Simulation summary

1. amorphous SiO2 with 4.1 OH/nm², reaction O-H* + MoF6 → O-MoF5* + HF at a full inhibitor layer of butylphosphonic acid (bound by BuPO3H2 + OH* → PC4H10O3* + H2O; 3.4 per nm²), surface cell area 1.45 nm², p = 10 Pa: transition-state theory on r2SCAN+rVV10 (remark: not checked against measurements; one patch of a glass that a learned potential made; the slab has a lower form; with estimated vibrations) log10 of the net rate per site in s⁻¹, ignoring competing reactions (250 °C) -17.5, log10 of the net rate per site in s⁻¹, ignoring competing reactions (400 °C) -13.4, log10 of the net rate per site in s⁻¹, ignoring competing reactions (550 °C) -10.8